Compound & Symmetry & Case & Functional & Remark & Result & measured \\
\hline
WGeSi & - & film, in (100) orientation,, ~8 Å thick, outermost Ge replaced by Ta & DFT (PBEsol) & - & mean distance to the closest neighbouring atom 2.586 Å; thickness between the outermost atoms 6.844 Å; distance from a substituted site to the nearest host atom in the film 2.637 Å & - \\
HfTi₃O₈ & P2, #3 & - & DFT (PBE) & - & length of lattice vector a 4.671 Å; unit-cell edge length b 5.630 Å; lattice constant c 5.009 Å & - \\
4H-Ag & - & (0001) facet, t_film = 4.7 Å & PBE+D3(BJ) & doubtful: it includes the strain energy of another functional's geometry & E_surf 1.28 J m⁻² & Ag (Fm-3m): mean surface energy 1.1 J/m² \\
Li5TaO5 & C2/m & F substituting for O (site 2 of 3), 10% F & DFT (LDA) & doubtful & total magnetization of the cell 0.242 Bohr magnetons; largest local spin magnetic moment μ_spin 0.087 Bohr magnetons & - \\
Au₃Cu & Pm3̄m, #221 & - & DFT (r2SCAN) & - & theoretical Eg 0.00 eV & band gap 0 eV (ordered L1_2, metallic, no gap) \\
NaLaZr2O6 & Imm2 & - & DFT (PBE) & doubtful & orientationally averaged effective hole mass (harmonic average) 1.935 mₑ & - \\
NbWS2Se2 & Cm & sheet, 1 layer & r2SCAN+D3(BJ) & - & formation enthalpy -0.86 eV atom⁻¹ & - \\
Hf2TiC3 & I4/mmm & (001) surface, 13.5 Å film & DFT (PBEsol) & - & theoretical Eg 0.00 eV & - \\